First-principles data

vacant O site near the boundary between a nitrided SiO2 film and the polar faces of the 4H polytype of SiC, 5.6 Å into the amorphous SiO2 from interface 1, the Si face, (0001), of 4H-SiC against nitrided SiO2, total charge 0, reaction: Si-Si + HF → Si-F + H-Si by RPBE (remark: one path at one site in one model; may include a change elsewhere in the stack; the climb out of an intermediate well exceeds this barrier; more than one step, with one saddle converged; not checked against measurements) -> activation energy of the forward reaction 1.57 eV
a Si dangling bond (backed by two O and one Si) near the interface of SiO2 on Si(001) (model 2), 0.9 Å into the amorphous SiO2 from interface 1, total charge 0, reaction: Si-H + NH3 → Si-NH2 + H2 by RPBE (remark: one path at one site in one model; not checked against measurements) -> activation energy of the forward reaction 1.29 eV, backward barrier 0.62 eV, reaction energy 0.67 eV